Calculated properties

Crystal; Space group; Method; Absorption cross section per particle volume (C_abs/V) for a small sphere immersed in water, 400 to 700 nm [μm²/μm³]; Absorption cross section per particle volume (C_abs/V) for a small sphere immersed in water, 700 to 1350 nm [μm²/μm³]
BaSrMg2; P4/mmm; r²SCAN; 31; 9.9
Au3Pt5; Pmmm, no. 47; r²SCAN; 17; 3.0
BCo2NiSc; P4/mmm, no. 123; r²SCAN; 15; 3.9
LaSe3; Cmcm, no. 63; r2SCAN+rVV10; 37; 1.3
AsBaCu2Sb; P4/nmm, no. 129; r²SCAN; 14; 12
AuMgScSn; Pmmm, no. 47; r²SCAN; 16; 6.6
As4Ca3Pd2Rh2; P-3m1, no. 164; r²SCAN; 24; 8.7
Sr2Ir3CuSn4; P-4m2; r²SCAN; 27; 5.6
NiP6Ru; C2/m, no. 12; r²SCAN; 6.6; 1.6
Ce2CoRu; Pmmn, no. 59; r²SCAN; 14; 3.9
Ti8C3As2N3; P-3m1; r²SCAN; 19; 4.6
IrLaNiY; Amm2, no. 38; r²SCAN; 14; 4.1
RhZn3Zr4; P4/mmm, no. 123; r²SCAN; 16; 4.5
V2CrFe; P4/mmm; r²SCAN; 8.7; 4.6
Al4Cu2Y3; C2/m, no. 12; r²SCAN; 20; 5.6
MgMnPt2; P4/mmm, no. 123; r²SCAN; 19; 4.5